Calculated properties

With rev-vdW-DF2, we obtain for cyclo[CH(SiCl3)CHCHCHCH] adsorbed on Si-terminated hexagonal MoSi2(10-11) a zero-point energy change on adsorption of 0.02 eV, a net Bader charge on the adsorbate of -1.19 e, a work function change on adsorption (one adsorbate per 1.07 nm²) of -0.12 eV and a highest harmonic wavenumber of the adsorbate of 3107 cm-1.
Calculations on MoF6 adsorbed on a-Ta2O5 slab with 4.7 surface OH per nm² (surface cell area 1.27 nm²) with transition-state theory on rev-vdW-DF2//r2SCAN+rVV10 (remark: not checked against measurements; includes a surface proton's move; one patch of a glass that a learned potential made; the slab has a lower form) yield a Arrhenius activation energy of molecular desorption (250 °C) of 1.24 eV, a log10 of the rate constant of molecular desorption in s⁻¹ (150 °C) of 3.1, a log10 of the rate constant of molecular desorption in s⁻¹ (250 °C) of 6.0, a log10 of the rate constant of molecular desorption in s⁻¹ (350 °C) of 7.9 and a log10 of the rate constant of molecular desorption in s⁻¹ (450 °C) of 9.3.
Calculations on the reaction TiI* → Ti* + I* on Si-terminated TiSi(210) (axes b < c < a) with rev-vdW-DF2 yield a Ti-I distance in the transition state (breaking bond) of 5.02 Å, a magnitude of the transition state's imaginary frequency (rigid slab) of 20 cm-1, a net Bader charge on the adsorbate in the transition state of 0.19 e and a zero-point correction to the forward barrier of -0.01 eV.
With harmonic transition-state theory on optB88-vdW//rev-vdW-DF2, we obtain for loss of one Cl atom from adsorbed SiHCl3 to the surface, forming SiHCl2* and Cl*, on Si-terminated Mo5Si3(110) (remark: the same calculation in rev-vdW-DF2 missed its lab check on barriers) a log10 of the forward rate constant in s⁻¹ (200 °C) of 7.8, a log10 of the forward rate constant in s⁻¹ (300 °C) of 8.5, a log10 of the forward rate constant in s⁻¹ (400 °C) of 9.0, a log10 of the backward rate constant in s⁻¹ (300 °C, per site at unit coverages) of -7.2 and a log10 of the reaction probability per collision from the gas (300 °C) of -3.5.
Calculations on the gas-phase reaction [GaFCl2]2 → 2 GaFCl2 with PBE0-D3(BJ) yield a dissociation enthalpy at 298 K of 150.0 kJ/mol and a reaction entropy at 298 K and 1 bar of 192 J/(mol K).
Calculations on a neutral P atom on Si's site in Si(001)-(2×1):H (2.36 nm² supercell) with HSE06-D3(BJ)//r2SCAN+rVV10 (remark: r2SCAN+rVV10 missed its lab check; its electronic state is in doubt) yield a segregation energy from the ninth atomic layer to the sixth atomic layer (negative if favourable) of 0.01 eV and a segregation energy from the ninth atomic layer to the top atomic layer, with that site's H gone to the gas as ½ H2 (negative if favourable) of -0.79 eV.
With scalar-relativistic Hartree-Fock, we obtain for an isolated pair of neutral La and W atoms (lowest electronic state found, spin-unrestricted) (remark: unlike r2SCAN's) a net number of unpaired spins (0.4 Å apart) of 3, a net number of unpaired spins (1.8 Å apart) of 3 and a net number of unpaired spins (2 Å apart) of 3.
Calculations on Sn substituting for one Ir atom at a depth of 1.8 Å in Ir(100) with rev-vdW-DF2 (remark: the real surface reconstructs, unlike this one) yield a height of Sn above the clean surface's top atoms of -1.81 Å, a displacement of Sn from the lattice site of 0.02 Å, a distance from Sn to the nearest Ir of 2.71 Å, a Bader charge of Sn of 1.13 e and a largest displacement of a host atom of 0.07 Å.
Calculations on gas-phase ligand exchange between NbF5 and Si2H6 to form NbHF4 and SiH3SiH2F with transition-state theory with Eckart tunneling on PW6B95-D3(BJ)//ωB97X-D3(BJ) (remark: not checked against measurements) yield a log10 of the rate constant in cm³ molecule⁻¹ s⁻¹ (100 °C, high-pressure limit) of -23.8, a log10 of the rate constant in cm³ molecule⁻¹ s⁻¹ (200 °C, high-pressure limit) of -21.7, a log10 of the rate constant in cm³ molecule⁻¹ s⁻¹ (300 °C, high-pressure limit) of -20.4 and a log10 of the rate constant in cm³ molecule⁻¹ s⁻¹ (400 °C, high-pressure limit) of -19.4.
Calculations on gaseous TiCl(OMe) (name: chloro(methoxo)titanium) with ωB97M-V//ωB97X-D3(BJ) yield a change in the cation's energy on relaxing from the neutral's geometry of -0.28 eV and a change in the anion's energy on relaxing from the neutral's geometry of -0.03 eV.
Calculations on O trapped at a vacancy of Al in Ni3Al (Pm-3m) (O next to 4 Ni and 1 Al, including the vacancy's formation, O taken from H2O with release of H2, removed Al referred to the pure element) with r2SCAN+rVV10 on rescaled r2SCAN geometries (remark: not checked against measurements; run without spin, though r2SCAN would give the crystal moments) yield a solution energy (without zero-point energy) of 4.81 eV and a solution energy (with zero-point energy from r2SCAN) of 4.59 eV.
Calculations on the band of the antisymmetric Si-C stretch of CH3 bonded to Si (mixed with the skeletal bend at Si bonded to two C, Cl and O; rock of CH3 bonded to Si; one mode per cell) at the reacting site after the step O-H* + SiMe3Cl → O-SiMe2Cl* + CH4 on Q³ α-cristobalite SiO2(101) surface (4.9 SiOH nm⁻²) (1.6 nm² surface cell) with rev-vdW-DF2 (remark: such values missed their lab check in r2SCAN+rVV10; the product may have lower forms) yield a harmonic wavenumber of 800 cm-1.
With GGA-PBEsol, we obtain for the band of the scissor of SiH2 bonded to Si (mixed with the scissor of SiH2 bonded to two Si; one mode per cell) at the reacting site after the step Si2H6(g) → Si2H5* + H* (at the two atoms of one dimer (bare Si and bare Si)) on clean Si0.75Ge0.25(001)-2×1 (2.4 nm² surface cell) (remark: not checked against measurements; the product may have lower forms; rough, from few k-points) an infrared intensity (per cell, summed over both in-plane directions) of 170 km/mol.
Calculations on an H atom (of a hydroxyl; nearest O at 1.008 and 1.60 Å; its O has Ga at 2.11 Å (which has 6 O), In at 2.18 Å (6 O), In at 2.51 Å (6 O)) at interstitial H (charge +1; as a hydroxyl; nearest metals Ga at 2.5 Å, In at 2.5 Å, In at 2.6 Å, Ga at 2.7 Å and In at 2.8 Å) in amorphous In-Ga-Zn oxide (In:Ga:Zn = 4:2:3) with r²SCAN (remark: such values missed their lab check, which had only other elements; a learned potential made the glass) yield a quadrupole coupling C_Q of ²H of 0.173 MHz and a field-gradient asymmetry η of 0.08.
With GGA-PBEsol, we obtain for wurtzite Al0.75Sc0.25N with Hf on 6.25% of the cation sites and compensating vacancies on 2.08% of the cation sites ((0001) film at +1% biaxial strain, one quasi-random Al32Sc12Hf3N48 cell) (remark: not checked against measurements) a longitudinal sound speed along c at open circuit of 7.82 km/s.
With PBEsol on r2SCAN geometries, we obtain for Pt on Ti's site in Ti2N (P42/mnm) (rich limits set by the pure elements or spontaneous vacancies, ignoring other compounds) (remark: not checked against measurements) a solution energy (Ti-rich, Pt from bulk Pt) of 2.84 eV and a solution energy (N-rich, Pt from bulk Pt) of 0.63 eV.